Formula & System & Functional & Remark & Result \\
\hline
2H-WS₂ (space group P63/mmc) with P replacing 1.56% of the S atoms (5.7×10²⁰ cm⁻³) & bulk layered crystal, periodic array of neutral dopants, at the undoped r2SCAN+rVV10 lattice, no spin-orbit coupling & LAK on r²SCAN+rVV10 geometries & not checked against measurements & number of free holes per dopant 1 \\
dissociation of gaseous MnH(CO)₄ into MnH(CO)₃ and CO & - & r²SCAN-D4//ωB97X-D3(BJ) & not checked against measurements; the double hybrid and the other functionals disagree; a ground state's spin is unsure & bond dissociation energy at 0 K 1.91 eV \\
bare W(110) slab & reaction HfCp(NMe2)3 → C11H22HfN3* + H* (by C-H scission; HfCp(NMe2)3 = (cyclopentadienyl)tris(dimethylamido)hafnium) at a full inhibitor layer of HCOOH (bound by HCOOH → CHO2* + ½ H2; 7.4 per nm²), 1.48 nm² cell, gas at 10 Pa & transition-state theory on rev-vdW-DF2//r²SCAN+rVV10 & not checked against measurements; assumes that the H is carried off; the inhibitors move aside, over an unknown barrier; with estimated vibrations & log10 of the net rate per site in s⁻¹, ignoring competing reactions (150 °C) -12.6; log10 of the net rate per site in s⁻¹, ignoring competing reactions (250 °C) -11.6; log10 of the net rate per site in s⁻¹, ignoring competing reactions (350 °C) -10.8 \\
gas-phase ion-pair formation e⁻ + AlMe2(NCO) → AlMe(NCO)⁺ + CH3⁻ + e⁻ & - & CCSD(T)//ωB97X-D3(BJ) & not checked against measurements & thermochemical threshold energy at 0 K 10.37 eV \\
gaseous ZnH(SH) & name: hydrido(sulfanyl)zinc & binary-encounter-Bethe (BEB) theory on Hartree-Fock orbitals with an ωB97M-V threshold & not checked against measurements & total electron-impact ionization cross section at 10 eV 0.0487 Å²; total electron-impact ionization cross section at 12 eV 0.563 Å²; total electron-impact ionization cross section at 15 eV 1.71 Å²; total electron-impact ionization cross section at 20 eV 3.49 Å²; total electron-impact ionization cross section at 30 eV 5.62 Å²; total electron-impact ionization cross section at 50 eV 7.15 Å² \\
β-Si3N4(0001) with 6.0 NH2 and 6.0 NH per nm² & reaction N-H* + GaMe3 → N-GaMe2* + CH4 (first ligand exchange), 1.50 nm² cell & ωB97M-V//r²SCAN+rVV10 with a CCSD(T) cluster correction & r2SCAN+rVV10 missed its lab check on barriers & activation barrier (from the adsorbed state) 1.59 eV; transition-state energy (relative to the separated reactants) 0.48 eV; reverse barrier (from the adsorbed products) 1.63 eV \\
Si₃Ge (P-4m2) doped with tellurium to 7.5×10²⁰ cm⁻³ (2.08% of the silicon sites) & ordered alloy, periodic array of neutral dopants, site beside 2 Si and 2 Ge, at the undoped r2SCAN lattice, site symmetry mm2, no spin-orbit coupling & LAK on r²SCAN geometries & the same calculation in HSE06 missed its lab check; another form is close in energy, and other methods may prefer it & computed change in the band gap (undoped host with as many electrons in jellium) 0.002 eV \\
O₃ on unpassivated InP(110) & coverage 0.68 per nm², intact & r²SCAN+rVV10 & this method missed its lab check; at best metastable, as a reacted form is lower in r2SCAN+rVV10 & adsorption energy (negative if bound) -1.54 eV \\
Hf₀.₅Zr₀.₅O₂ in the tetragonal P42/nmc structure with Sc replacing 12.5% of the cations, charge-balanced by vacancies on 3.12% of the O sites & clamped to the polar phase's (111) plane at +2% biaxial strain, in its own lowest orientation, one quasi-random Hf14Zr14Sc4O62 cell & PBEsol & not checked against measurements; the tetragonal cell is distorted, and is tetragonal only on average & mean optical permittivity 5.21 \\
orthorhombic antipolar Hf₀.₅Zr₀.₅O₂ (space group No. 61, Pbca) containing gallium on 6.25% of its cation sites and charge-balancing oxygen vacancies on 1.56% of its O sites & clamped to the polar phase's (111) plane at -1% biaxial strain, in its own lowest orientation, one quasi-random Hf15Zr15Ga2O63 cell & r²SCAN+rVV10 & - & mean Bader charge of Ga 2.01 e; mean Bader charge of Hf 2.73 e; mean Bader charge of Zr 2.68 e; mean Bader charge of O -1.35 e \\
hydroxylated ZrO₂(-111) in the monoclinic phase, with 4.5 bridging OH/nm² & full inhibitor layer of ethanol (bound by EtOH + OH* → C2H5O* + H2O), 1.33 nm² cell, 4.5 molecules per nm² & r²SCAN+rVV10 & this method missed its lab check on layers' densities and losses & mean reaction energy per molecule -0.18 eV; reaction energy of putting back the most weakly held molecule -0.15 eV \\
amorphous In-Zn oxide (In:Zn = 1:3) & Zn atom (bonded to 5 O; 3.27 Å from the defect) at an O vacancy holding two H (charge 0; as two H on metals; the missing O was bonded to 1 In and 3 Zn; nearest metals Zn at 1.9 Å, Zn at 2.1 Å, Zn at 2.2 Å, In at 2.3 Å and Zn at 3.0 Å) & r2SCAN & such values missed their lab check; a learned potential made the glass & quadrupole coupling C_Q of ⁶⁷Zn 21.1 MHz; field-gradient asymmetry η 0.51 \\